Compound	Symmetry	System	Theory	Remark	Result
V2CSn MAX phase	P63/mmc	-	PET-OMat-S (machine-learned potential)	-	E_form -0.38 eV atom⁻¹
CuGaSeS	Cc	-	PBEsol+U	-	harmonic mean of the directional hole effective masses 0.264 mₑ
Ba2TlTaO6	Fm-3m	-	DFT-HSE06	-	E_form -2.48 eV atom⁻¹
Rh2In3Sn	Fmm2	-	DFT-HSE06	-	average volume per atom 19.7 Å^3/atom
Ta2WSi6	C222	-	rVV10	-	D(E) averaged from about 0.2 eV below to about 0.2 eV above EF 0.278 states/eV per atom
ordered Mo0.5W0.5V4	P-1	-	rev-vdW-DF2	-	D(E) averaged from about 0.4 eV below to about 0.4 eV above EF 1.367 states/eV per atom
LuZnGa2	P4/mmm	-	DFT-r2SCAN	-	E_form -0.48 eV atom⁻¹
MoGe2C3	P3m1	-	DFT-HSE06	-	average volume per atom 12.2 Å^3/atom
TiCoPtGa	I-4m2	at 4 gigapascals	DFT-PBEsol	-	D(E) averaged from about 0.2 eV below to about 0.2 eV above EF 0.435 states/eV per atom; Fermi velocity averaged over the Fermi surface 2.214 10⁵ m/s
calcium magnesium oxide	Pmmn	(001)-plane biaxial strain: +0.8%	DFT-PBEsol	-	average volume per atom 11.6 Å^3/atom
CuNbO3	C2/m	(100)-plane biaxial strain: +3%	DFT-r2SCAN	doubtful	static relative permittivity 17.9
KAuBr2	P63/mmc	-	DFT-r2SCAN	-	average volume per atom 44.3 Å^3/atom